Formula	System	Method	Remark	Result
hydroxylated wurtzite ZnO(0001), with 5.6 bridging OH per nm²	reaction Hf(NEtMe)4 → Hf(NEtMe)3* + NEtMe* (with further changes of bonds; Hf(NEtMe)4 = tetrakis(ethylmethylamido)hafnium), 1.08 nm² cell, gas at 10 Pa	transition-state theory on rev-vdW-DF2//r2SCAN+rVV10	this method missed its lab check on sticking probabilities; crowded by its periodic images; includes a rearrangement of the surface; other bonds change too; the polar slab has an unscreened field	log10 of the net rate per site in s⁻¹, ignoring competing reactions (150 °C) 4.1; log10 of the net rate per site in s⁻¹, ignoring competing reactions (250 °C) 4.0; log10 of the net rate per site in s⁻¹, ignoring competing reactions (350 °C) 4.0; log10 of the net rate per site in s⁻¹, ignoring competing reactions (450 °C) 1.9
wurtzite CoO(0001) with 5.7 bridging OH per nm² (a model of cobalt's native oxide), carrying the product of MoOF4 → MoOF3* + F*	reaction MoOF3* + H2 → MoHOF2* + HF, 1.40 nm² cell, gas at 10 Pa	transition-state theory on rev-vdW-DF2//r2SCAN+rVV10	not checked against measurements; a lower path may exist; a spin crossing wasn't calculated; its electronic state is in doubt; the precursor's own reaction is doubtful; the products lie above the transition state; the saddle covers only part of the step; this method nearly closes the oxide's gap	log10 of the net rate per site in s⁻¹, ignoring competing reactions (150 °C) -12.9; log10 of the net rate per site in s⁻¹, ignoring competing reactions (250 °C) -9.4; log10 of the net rate per site in s⁻¹, ignoring competing reactions (350 °C) -7.2; log10 of the net rate per site in s⁻¹, ignoring competing reactions (450 °C) -5.7
a-SiO2 with an OH site density of 4.1 sites/nm²	reaction O-H* + MoO2Cl2 → O-MoO2Cl* + HCl at a full inhibitor layer of (dimethylamino)dimethyl(octyl)silane (bound by SiMe2(nOct)(NMe2) + H* → SiC10H23* + C2H7N; 2.8 per nm²), lateral cell area 1.45 nm², under 10 Pa of gas	transition-state theory on r2SCAN+rVV10	not checked against measurements; an unconfirmed saddle; one patch of a glass that a learned potential made; the separated products may be too high; the slab has a lower form; with estimated vibrations	log10 of the net rate per site in s⁻¹, ignoring competing reactions (250 °C) -14.4; log10 of the net rate per site in s⁻¹, ignoring competing reactions (400 °C) -11.3; log10 of the net rate per site in s⁻¹, ignoring competing reactions (550 °C) -9.2
clean ruthenium (0001) surface	reaction [C5H6O2]H* + Ru(EtCp)(dmpd) → [C5H6O2]Ru(EtCp)* + Hdmpd (Ru(EtCp)(dmpd) = (2,4-dimethylpentadienyl)(ethylcyclopentadienyl)ruthenium) at a full inhibitor layer of acetylacetone (enol) (bound by Hacac → C5H7O2* + ½ H2; 2.5 per nm²), less one molecule per cell,, lateral cell area 1.57 nm², under 10 Pa of gas	transition-state theory on optB88-vdW//r2SCAN+rVV10	not checked against measurements; with estimated vibrations	log10 of the net rate per site in s⁻¹, ignoring competing reactions (150 °C) -12.7; log10 of the net rate per site in s⁻¹, ignoring competing reactions (250 °C) -9.6; log10 of the net rate per site in s⁻¹, ignoring competing reactions (350 °C) -8.1
bare W-terminated (0001) surface of WC	reaction Mo(CO)6 → MoC4O4* + CO* + CO*, lateral cell area 0.88 nm², under 10 Pa of gas	transition-state theory on optB88-vdW//r2SCAN+rVV10	r2SCAN+rVV10 missed its lab check on sticking probabilities; a higher saddle may lie on the way; an upper limit; no saddle was found; other bonds change too	log10 of the net rate per site in s⁻¹, ignoring competing reactions (150 °C) 4.2; log10 of the net rate per site in s⁻¹, ignoring competing reactions (250 °C) 4.2; log10 of the net rate per site in s⁻¹, ignoring competing reactions (350 °C) 4.1; log10 of the net rate per site in s⁻¹, ignoring competing reactions (450 °C) 4.1
amorphous TiO2 with 4.1 OH per nm², carrying the product of O-H* + Ru(cymene)(chd) → O-Ru(cymene)(chd·H)*	reaction Ru(cymene)(chd·H)* + H2 → RuH(cymene)* + chd·H2, 1.46 nm² cell, gas at 10 Pa	transition-state theory on optB88-vdW//r2SCAN+rVV10	not checked against measurements; a lower path may exist; an approximate top, which may be no true saddle; one patch of a glass that a learned potential made	log10 of the net rate per site in s⁻¹, ignoring competing reactions (150 °C) -10.4; log10 of the net rate per site in s⁻¹, ignoring competing reactions (250 °C) -7.9; log10 of the net rate per site in s⁻¹, ignoring competing reactions (350 °C) -6.2; log10 of the net rate per site in s⁻¹, ignoring competing reactions (450 °C) -5.0
hydroxylated hexagonal La2O3(0001), with 10.0 OH per nm²	reaction [C4H9S]* + HfCl4 → Cl* + [C4H9S]HfCl3 at a full inhibitor layer of butanethiol (bound by BuSH + OH* → C4H9S* + H2O; 5.8 per nm²), less one molecule per cell,, 1.20 nm² cell, gas at 10 Pa	transition-state theory on r2SCAN+rVV10	not checked against measurements; from a constrained structure, not a true saddle; other bonds change too; the slab has a lower form; the surface has many forms, and lower ones may exist; the true top may be higher; with estimated vibrations	log10 of the net rate per site in s⁻¹, ignoring competing reactions (150 °C) -6.4; log10 of the net rate per site in s⁻¹, ignoring competing reactions (250 °C) -5.7; log10 of the net rate per site in s⁻¹, ignoring competing reactions (350 °C) -5.2
bare Mo(110)	reaction Ru(EtCp)(dmpd) → Ru(EtCp)* + dmpd* (Ru(EtCp)(dmpd) = (2,4-dimethylpentadienyl)(ethylcyclopentadienyl)ruthenium), 1.12 nm² cell, gas at 10 Pa	transition-state theory on r2SCAN+rVV10	this method missed its lab check on sticking probabilities; a higher saddle may lie on the way; crowded by its periodic images; the adsorbed molecule has a nearly broken bond; with estimated vibrations	log10 of the net rate per site in s⁻¹, ignoring competing reactions (150 °C) 2.7; log10 of the net rate per site in s⁻¹, ignoring competing reactions (250 °C) 4.0; log10 of the net rate per site in s⁻¹, ignoring competing reactions (350 °C) 4.1; log10 of the net rate per site in s⁻¹, ignoring competing reactions (450 °C) 4.1
Ge(100)-(2×1):H with one H per dimer atom	reaction Ge-H* + MoO2Cl2 → Ge-(MoO2Cl2·H)*, lateral cell area 1.28 nm², under 10 Pa of gas	transition-state theory on r2SCAN+rVV10	this method missed its lab check on sticking probabilities; the product can fall back, so it assumes a further step that takes 1 s; with estimated vibrations	log10 of the net rate per site in s⁻¹, ignoring competing reactions (150 °C) -11.3; log10 of the net rate per site in s⁻¹, ignoring competing reactions (250 °C) -11.7; log10 of the net rate per site in s⁻¹, ignoring competing reactions (350 °C) -12.0; log10 of the net rate per site in s⁻¹, ignoring competing reactions (450 °C) -12.2
a-Al2O3 with an OH site density of 7.2 sites/nm²	reaction butanal → butanal* (bound by its C and its O, with one of the surface's OH pulled off it and onto the C in the product's settled form), lateral cell area 1.11 nm², under 10 Pa of gas	transition-state theory on HSE06-D3(BJ)//r2SCAN+rVV10	r2SCAN+rVV10 missed its lab check on sticking probabilities; includes a surface proton's move; one patch of a glass that a learned potential made; the product can fall back, so it assumes a further step that takes 1 s; the slab has a lower form	log10 of the net rate per site in s⁻¹, ignoring competing reactions (150 °C) -6.3; log10 of the net rate per site in s⁻¹, ignoring competing reactions (250 °C) -6.4; log10 of the net rate per site in s⁻¹, ignoring competing reactions (350 °C) -7.7; log10 of the net rate per site in s⁻¹, ignoring competing reactions (450 °C) -8.7
clean tungsten (110) surface	reaction [C4H9S]* + WF6 → F* + [C4H9S]WF5* at a full inhibitor layer of butanethiol (bound by BuSH → C4H9S* + ½ H2; 6.1 per nm²), less one molecule per cell,, lateral cell area 1.48 nm², under 10 Pa of gas	transition-state theory on rev-vdW-DF2//r2SCAN+rVV10	not checked against measurements; from a constrained structure, not a true saddle; the product can fall back, so it assumes a further step that takes 1 s; the reference layer relaxed to a lower form; with estimated vibrations	log10 of the net rate per site in s⁻¹, ignoring competing reactions (250 °C) -2.2; log10 of the net rate per site in s⁻¹, ignoring competing reactions (400 °C) -4.5; log10 of the net rate per site in s⁻¹, ignoring competing reactions (550 °C) -6.0
dimerized Si(100)-(2×1) slab bearing one NH2 per dimer along one side of the row and one H per dimer along the other	reaction Si-H* + Ru(tmm)(CO)3 → Si-Ru(CO)3(tmm·H)* (Ru(tmm)(CO)3 = tricarbonyl(trimethylenemethane)ruthenium) at a full inhibitor layer of butanethiol (bound by BuSH + NH2* → C4H9S* + NH3; 3.4 per nm²), lateral cell area 1.18 nm², under 10 Pa of gas	transition-state theory on rev-vdW-DF2//r2SCAN+rVV10	not checked against measurements; an unconfirmed saddle; the product can fall back, so it assumes a further step that takes 1 s; with estimated vibrations	log10 of the net rate per site in s⁻¹, ignoring competing reactions (150 °C) -19.9; log10 of the net rate per site in s⁻¹, ignoring competing reactions (250 °C) -18.8; log10 of the net rate per site in s⁻¹, ignoring competing reactions (350 °C) -18.1
hydrogen-passivated Si0.5Ge0.5(100)-(2×1) surface with a single H on every dimer atom	reaction Ge-H* + MoO2Cl2 → Ge-(MoO2Cl2·H)*, lateral cell area 1.22 nm², under 10 Pa of gas	transition-state theory on optB88-vdW//r2SCAN+rVV10	r2SCAN+rVV10 missed its lab check on sticking probabilities; one random arrangement of the alloy; the product can fall back, so it assumes a further step that takes 1 s; with estimated vibrations	log10 of the net rate per site in s⁻¹, ignoring competing reactions (150 °C) -11.0; log10 of the net rate per site in s⁻¹, ignoring competing reactions (250 °C) -11.5; log10 of the net rate per site in s⁻¹, ignoring competing reactions (350 °C) -11.8; log10 of the net rate per site in s⁻¹, ignoring competing reactions (450 °C) -12.0
clean TiN(100)	reaction [C6H6N]* + Mo(MeCp)(CO)2(NO) → [C6H6N]Mo(MeCp)(CO)(NO)* + CO (Mo(MeCp)(CO)2(NO) = dicarbonyl(methylcyclopentadienyl)(nitrosyl)molybdenum) at a full inhibitor layer of aniline (bound by aniline → C6H6N* + ½ H2; 4.5 per nm²), lateral cell area 1.78 nm², under 10 Pa of gas	transition-state theory on rev-vdW-DF2//r2SCAN+rVV10	not checked against measurements; from a constrained structure, not a true saddle; its electronic state is in doubt; the final products' energy is unknown; with estimated vibrations	log10 of the net rate per site in s⁻¹, ignoring competing reactions (150 °C) -52.4; log10 of the net rate per site in s⁻¹, ignoring competing reactions (250 °C) -43.0; log10 of the net rate per site in s⁻¹, ignoring competing reactions (350 °C) -36.7
amorphous Si3N4 with 4.3 NH2 and 4.3 NH per nm², carrying the product of Ru(PhEt)(Et-chd) → Ru(PhEt)* + Et-chd	reaction Ru(PhEt)* + H2 → Ru(PhEt)(H2) (which leaves the surface, with the co-reactant's H-H bond parted), lateral cell area 1.16 nm², under 10 Pa of gas	transition-state theory on HSE06-D3(BJ)//r2SCAN+rVV10	not checked against measurements; a higher saddle may lie on the way; a lower path may exist; a spin crossing wasn't calculated; a structure isn't fully relaxed; an upper limit; includes a rearrangement of the surface; its edge-sharing tetrahedra may be unusually reactive; its electronic state is in doubt; one patch of a glass that a learned potential made; the final products' energy is unknown; the precursor's own reaction is doubtful; the reference surface relaxed to a lower form; the slab has a lower form; the surface rearranged as it relaxed	log10 of the net rate per site in s⁻¹, ignoring competing reactions (150 °C) -1.5; log10 of the net rate per site in s⁻¹, ignoring competing reactions (250 °C) -0.6; log10 of the net rate per site in s⁻¹, ignoring competing reactions (350 °C) 0.0; log10 of the net rate per site in s⁻¹, ignoring competing reactions (450 °C) 0.5
disordered RuO2 layer on Ru(0001), with 3.8 OH per nm² (a model of ruthenium's native oxide), carrying the product of O-H* + MoOF4 → O-MoOF3* + HF	reaction MoOF3* + H2 → MoHF3(OH)*, lateral cell area 1.57 nm², under 10 Pa of gas	transition-state theory on r2SCAN+rVV10	not checked against measurements; one patch of a glass that a learned potential made; the product can fall back, so it assumes a further step that takes 1 s; with estimated vibrations	log10 of the net rate per site in s⁻¹, ignoring competing reactions (150 °C) -24.2; log10 of the net rate per site in s⁻¹, ignoring competing reactions (250 °C) -21.8; log10 of the net rate per site in s⁻¹, ignoring competing reactions (350 °C) -20.2; log10 of the net rate per site in s⁻¹, ignoring competing reactions (450 °C) -19.0
clean c-TaN(100), distorted	reaction Hacac → acac* + H* (by O-H scission, with the H going to the surface's N; Hacac = acetylacetone (enol)), lateral cell area 1.54 nm², under 10 Pa of gas	transition-state theory on r2SCAN+rVV10	this method missed its lab check on sticking probabilities; a lower path may exist; a structure isn't fully relaxed; its electronic state is in doubt; the ideal slab's distortion is peculiar to this cell; the product can fall back, so it assumes a further step that takes 1 s	log10 of the net rate per site in s⁻¹, ignoring competing reactions (150 °C) -2.6; log10 of the net rate per site in s⁻¹, ignoring competing reactions (250 °C) 0.1; log10 of the net rate per site in s⁻¹, ignoring competing reactions (350 °C) 0.3; log10 of the net rate per site in s⁻¹, ignoring competing reactions (450 °C) 0.3
a-HfO2 with an OH site density of 6.7 sites/nm²	reaction [C6H5O3P]H* + Hf(NMe2)4 → [C6H5O3P]Hf(NMe2)3* + HNMe2 (Hf(NMe2)4 = tetrakis(dimethylamido)hafnium) at a full inhibitor layer of phenylphosphonic acid (bound by PhPO3H2 + OH* → PC6H5O3* + H* + H2O; 3.3 per nm²), less one molecule per cell,, lateral cell area 1.19 nm², under 10 Pa of gas	transition-state theory on rev-vdW-DF2//r2SCAN+rVV10	not checked against measurements; an upper limit; one patch of a glass that a learned potential made; the reference layer relaxed to a lower form; with estimated vibrations	log10 of the net rate per site in s⁻¹, ignoring competing reactions (150 °C) 4.1; log10 of the net rate per site in s⁻¹, ignoring competing reactions (250 °C) 4.1; log10 of the net rate per site in s⁻¹, ignoring competing reactions (350 °C) 3.8
a-Si2N2O surface with 1.7 NH2 nm⁻², 3.4 OH nm⁻² and 3.4 NH nm⁻²	reaction Mo(PhEt)2 → Mo(PhEt)* + PhEt (Mo(PhEt)2 = bis(ethylbenzene)molybdenum), lateral cell area 1.18 nm², under 10 Pa of gas	transition-state theory on r2SCAN+rVV10	this method missed its lab check on sticking probabilities; a lower path may exist; a spin crossing wasn't calculated; a structure isn't fully relaxed; crowded by its periodic images; its edge-sharing tetrahedra may be unusually reactive; its electronic state is in doubt; one patch of a glass that a learned potential made; the adsorbed product is no minimum; the products lie above the transition state; the saddle may be that of another motion; the slab has a lower form; with estimated vibrations	log10 of the net rate per site in s⁻¹, ignoring competing reactions (150 °C) -26.1; log10 of the net rate per site in s⁻¹, ignoring competing reactions (250 °C) -21.5; log10 of the net rate per site in s⁻¹, ignoring competing reactions (350 °C) -18.4; log10 of the net rate per site in s⁻¹, ignoring competing reactions (450 °C) -16.1
bare Pt(111)	reaction MoO2Cl2 → MoO2Cl* + Cl* at a full inhibitor layer of pyridine (bound by pyridine → C5H4N* + ½ H2; 4.2 per nm²), less one molecule per cell,, 1.67 nm² cell, gas at 10 Pa	transition-state theory on optB88-vdW//r2SCAN+rVV10	not checked against measurements; the product can fall back, so it assumes a further step that takes 1 s; with estimated vibrations	log10 of the net rate per site in s⁻¹, ignoring competing reactions (250 °C) -0.9; log10 of the net rate per site in s⁻¹, ignoring competing reactions (400 °C) -3.5; log10 of the net rate per site in s⁻¹, ignoring competing reactions (550 °C) -5.2
amorphous MoO3 with 4.1 OH per nm² (a model of molybdenum's native oxide)	reaction C4H9S* + H2O → BuSH + OH* at a full inhibitor layer of butanethiol (bound by BuSH + OH* → C4H9S* + H2O; 4.1 per nm²), 1.46 nm² cell, gas at 10 Pa	transition-state theory on rev-vdW-DF2//r2SCAN+rVV10	r2SCAN+rVV10 missed its lab check on layers' densities and losses; an upper limit; from a constrained structure, not a true saddle; one patch of a glass that a learned potential made; the loss may only thin the layer; with estimated vibrations	log10 of the net rate per site in s⁻¹, ignoring competing reactions (150 °C) -8.9; log10 of the net rate per site in s⁻¹, ignoring competing reactions (250 °C) -6.6; log10 of the net rate per site in s⁻¹, ignoring competing reactions (350 °C) -5.0; log10 of the net rate per site in s⁻¹, ignoring competing reactions (450 °C) -3.8
unpassivated (111)-oriented CoSi2 with a terminal Si-Co-Si trilayer	reaction [C4H9S]* + Hf(NMe2)4 → NMe2* + [C4H9S]Hf(NMe2)3 (Hf(NMe2)4 = tetrakis(dimethylamido)hafnium) at a full inhibitor layer of butanethiol (bound by BuSH → C4H9S* + H*; 3.6 per nm²), lateral cell area 1.10 nm², under 10 Pa of gas	transition-state theory on rev-vdW-DF2//r2SCAN+rVV10	not checked against measurements; a higher saddle may lie on the way; from a constrained structure, not a true saddle; the true top may be higher; with estimated vibrations	log10 of the net rate per site in s⁻¹, ignoring competing reactions (150 °C) -43.9; log10 of the net rate per site in s⁻¹, ignoring competing reactions (250 °C) -37.0; log10 of the net rate per site in s⁻¹, ignoring competing reactions (350 °C) -32.3
clean C54-TiSi2(001)	reaction C4H12NSi* + H2O → C4H13NSi + OH* at a full inhibitor layer of bis(dimethylamino)dimethylsilane (bound by SiMe2(NMe2)2 → SiC4H12N* + C2H6N*; 1.3 per nm²), lateral cell area 1.57 nm², under 10 Pa of gas	transition-state theory on rev-vdW-DF2//r2SCAN+rVV10	r2SCAN+rVV10 missed its lab check on layers' densities and losses; the slab has a lower form	log10 of the net rate per site in s⁻¹, ignoring competing reactions (150 °C) 3.6; log10 of the net rate per site in s⁻¹, ignoring competing reactions (250 °C) 3.2; log10 of the net rate per site in s⁻¹, ignoring competing reactions (350 °C) 2.9; log10 of the net rate per site in s⁻¹, ignoring competing reactions (450 °C) 2.7
clean cobalt (0001) surface	reaction Hf(NMe2)4 → C8H23HfN4* + H* (by C-H scission; Hf(NMe2)4 = tetrakis(dimethylamido)hafnium) at a full inhibitor layer of butanal (bound by butanal → C4H7O* + ½ H2; 6.1 per nm²), less one molecule per cell,, lateral cell area 1.47 nm², under 10 Pa of gas	transition-state theory on r2SCAN+rVV10	not checked against measurements; a product has no bond to the surface, and might desorb; an unconfirmed saddle; assumes that the H is carried off; the inhibitors move aside, over an unknown barrier; the reference layer relaxed to a lower form; with estimated vibrations	log10 of the net rate per site in s⁻¹, ignoring competing reactions (150 °C) -20.6; log10 of the net rate per site in s⁻¹, ignoring competing reactions (250 °C) -17.7; log10 of the net rate per site in s⁻¹, ignoring competing reactions (350 °C) -15.7
bare Cu(111)	reaction [C4H9S]* + RuCpEt(CO)2 → Et* + [C4H9S]Ru(C5H5)(CO)2 (RuCpEt(CO)2 = dicarbonyl(cyclopentadienyl)(ethyl)ruthenium) at a full inhibitor layer of butanethiol (bound by BuSH → C4H9S* + ½ H2; 6.1 per nm²), less one molecule per cell,, 1.48 nm² cell, gas at 10 Pa	transition-state theory on rev-vdW-DF2//r2SCAN+rVV10	not checked against measurements; from a constrained structure, not a true saddle; the final products' energy is unknown; with estimated vibrations	log10 of the net rate per site in s⁻¹, ignoring competing reactions (150 °C) -50.4; log10 of the net rate per site in s⁻¹, ignoring competing reactions (250 °C) -41.1; log10 of the net rate per site in s⁻¹, ignoring competing reactions (350 °C) -34.8
bare tetragonal W2N(001), β-Mo2N-type	reaction HfCl4 → HfCl3* + Cl*, lateral cell area 1.46 nm², under 10 Pa of gas	transition-state theory on optB88-vdW//r2SCAN+rVV10	r2SCAN+rVV10 missed its lab check on sticking probabilities; a structure isn't fully relaxed; its electronic state is in doubt; the product can fall back, so it assumes a further step that takes 1 s; the slab has a lower form	log10 of the net rate per site in s⁻¹, ignoring competing reactions (150 °C) -7.4; log10 of the net rate per site in s⁻¹, ignoring competing reactions (250 °C) -5.8; log10 of the net rate per site in s⁻¹, ignoring competing reactions (350 °C) -4.8; log10 of the net rate per site in s⁻¹, ignoring competing reactions (450 °C) -4.0
a-InGaZnO4 with an OH site density of 6.9 sites/nm²	reaction Mo(PhEt)2 → Mo(PhEt)* + PhEt (Mo(PhEt)2 = bis(ethylbenzene)molybdenum), lateral cell area 1.16 nm², under 10 Pa of gas	transition-state theory on HSE06-D3(BJ)//r2SCAN+rVV10	r2SCAN+rVV10 missed its lab check on sticking probabilities; a lower path may exist; an electron probably moves on adsorption; crowded by its periodic images; one patch of a glass that a learned potential made; the slab has a lower form	log10 of the net rate per site in s⁻¹, ignoring competing reactions (150 °C) -8.9; log10 of the net rate per site in s⁻¹, ignoring competing reactions (250 °C) -6.5; log10 of the net rate per site in s⁻¹, ignoring competing reactions (350 °C) -5.6; log10 of the net rate per site in s⁻¹, ignoring competing reactions (450 °C) -4.9